DFT results

Crystal & Case & Method & Remark & Reaction energy (from the separated reactants to the adsorbed products) [eV] \\
\hline
clean Ru(0001) surface & reaction Ru(EtCp)2 → C14H17Ru* + H* (by C-H scission; Ru(EtCp)2 = bis(ethylcyclopentadienyl)ruthenium) at a full inhibitor layer of p-toluidine (bound by toluidine → C7H8N* + ½ H2; 1.9 per nm²), less one molecule per cell,, simulation cell cross-section 1.57 nm² & optB88-vdW//r2SCAN+rVV10 & not checked against measurements & -1.65 \\
wurtzite CoO(0001) with 5.7 bridging OH per nm² (a model of cobalt's native oxide) & reaction O-[C6H11]* + MoO2Cl2 → O-MoOCl2(O[C6H11])* at a full inhibitor layer of 3-hexyne (bound by hexyne + H* → C6H11*; 2.8 per nm²), less one molecule per cell,, 1.40 nm² cell & r2SCAN+rVV10 & not checked against measurements; other bonds change too & -1.86 \\